Computed values

| crystal | case | method | remark | infrared intensity per cell for polarization perpendicular to the surface [km/mol] |
|---|---|---|---|---|
| hydroxylated α-cristobalite SiO<sub>2</sub>(101) (single silanols, 4.9 OH/nm²) | band of the bend of NH bonded to Hf and N (the lower in wavenumber of 2 such; one mode per cell) at the reacting site after the step O-HfCl3* + Me2NNH2 → O-HfCl2(NHNMe2)* + HCl (earlier: HfCl4 binds at O-H and loses Cl as HCl), cell covering 1.6 square nanometres | PBEsol | not checked against measurements; the product may have lower forms; less sure, as it couples to atoms that were held | 30 |
| clean Si(001)-2×1 | band of the scissor of BH2 bonded to Si and Sn (one mode per cell) at the reacting site after the step BH3(g) → BH2* + H* (at the two atoms of one dimer (bare Si and bare Sn)), 2.4 nm² cell | r2SCAN+rVV10 | not checked against measurements; the product may have lower forms | 10 |